Calculated properties

crystal	case	method	remark	result
amorphous InGaZnO$_4$ with 1.7 HF nm⁻² adsorbed on the clean surface	1.16 nm² surface cell	r2SCAN+rVV10	a rebuilt layer, which a real surface needn't reach; from a provisional projection; one patch of a glass that a learned potential made	mean ICOHP of the intact back bonds to Ga, In before the modification (surface O bonded to 1 H of the added atoms) -6.50 eV; mean ICOHP of the intact back bonds to Ga, In after the modification (surface O bonded to 1 H of the added atoms) -5.38 eV
amorphous SiO$_2$ surface bearing 4.1 OH groups per nm²	reaction O-H* + Ru(tmm)(CO)3 → O-Ru(CO)3(tmm·H)* (Ru(tmm)(CO)3 = tricarbonyl(trimethylenemethane)ruthenium) at a full inhibitor layer of acetic acid (bound by AcOH + OH* → C2H3O2* + H2O; 3.4 per nm²), less one molecule per cell,, A = 1.45 nm², P = 10 Pa	transition-state theory on rev-vdW-DF2//r2SCAN+rVV10	not checked against measurements; one patch of a glass that a learned potential made; the product can fall back, so it assumes a further step that takes 1 s; the slab has a lower form; with estimated vibrations	log₁₀ of the net reaction rate per surface site (s⁻¹) at 150 °C, side reactions ignored -12.0; log₁₀ of the net reaction rate per surface site (s⁻¹) at 250 °C, side reactions ignored -12.5; log₁₀ of the net reaction rate per surface site (s⁻¹) at 350 °C, side reactions ignored -12.8